formula; space group; system; functional; remark; result
Sc₂GeSiO₇; Cm; +0.8% (010) biaxial strain; PBE; -; "energy relative to the unstrained cell 0.975 meV/atom; mean in-plane stress, positive in tension 1.713 GPa"
ordered NiGe₀.₁₂₅Si₀.₈₇₅; Cm; +1.6% (001) biaxial strain; PBEsol; doubtful; energy relative to the unstrained cell 4.507 meV/atom
Ru₂Co₂CuAl₃; P2/m; -1.5% (001) biaxial strain; SevenNet-0 (machine-learned potential); -; "energy relative to the unstrained cell 3.031 meV/atom; mean in-plane stress, positive in tension -2.483 GPa"
wurtzite GaAs; P63mc; +1.5% biaxial strain in the (0001) plane; PBEsol+D3; -; "energy relative to the unstrained cell 5.229 meV/atom; mean in-plane stress, positive in tension 2.422 GPa"
NiSi; Pmmn; +3.6% (010) biaxial strain; SevenNet-0 (machine-learned potential); doubtful: it relaxed to a cell whose proportions differ from the given one's by over 8%; "energy relative to the unstrained cell 10.35 meV/atom; mean in-plane stress, positive in tension 4.389 GPa"
GeS; -; 2D sheet, biaxially strained in plane by -2%; PBE; -; "energy relative to the unstrained cell 6.231 meV/atom; mean in-plane stress, positive in tension -1.112 N/m"
SnSiO4; P21/c; +2.4% biaxial strain in the (001) plane, other dimensions held; PET-OMAD-S (machine-learned potential); -; "energy relative to the unstrained cell 16.30 meV/atom; mean in-plane stress, positive in tension 10.40 GPa"
altaite (PbTe); -; uniaxially strained by +1.5% along [111]; GFN1-xTB (tight binding); -; "energy relative to the unstrained cell 0.890 meV/atom; uniaxial stress, positive in tension 0.634 GPa"
ordered In₀.₅Al₀.₅Sb; R3m; applied [11̄00]–[0001] shear of +2.25%; PBEsol+D3; -; "energy relative to the unstrained cell 1.085 meV/atom; shear stress 0.485 GPa"
CsRbO; F4̄3m; under biaxial strain of -1.5% in the (001) plane, other dimensions fixed; SevenNet-l3i5 (machine-learned potential); -; "energy relative to the unstrained cell 2.693 meV/atom; mean in-plane stress, positive in tension -1.029 GPa"
ordered NiGe₀.₅Si₀.₅; Pmc2₁; -3% (001) biaxial strain; PBE; doubtful: it includes the strain energy of another functional's geometry; energy relative to the unstrained cell 26.90 meV/atom
InGaSc2N4; R3m; +1.5% biaxial strain in the (0001) plane; CHGNet 0.3.0 (machine-learned potential); -; "energy relative to the unstrained cell 3.326 meV/atom; mean in-plane stress, positive in tension 2.379 GPa"
cubic ZnTe; -; +2% (111) biaxial strain; PBE; -; "energy relative to the unstrained cell 6.238 meV/atom; mean in-plane stress, positive in tension 1.719 GPa"
GeSi3; R3m; +2.4% biaxial strain in the (0001) plane, other dimensions held; PBEsol; doubtful; energy relative to the unstrained cell 15.65 meV/atom
ordered Ge₀.₂₅Si₀.₇₅C; Cm; applied [001]–[010] shear of +3%; AM05; -; "energy relative to the unstrained cell 5.550 meV/atom; shear stress 5.505 GPa"
CuZn5O6; P3m1; +2.25% shear strain between [11-20] and [0001]; SevenNet-0 (machine-learned potential); -; "energy relative to the unstrained cell 0.576 meV/atom; shear stress 0.667 GPa"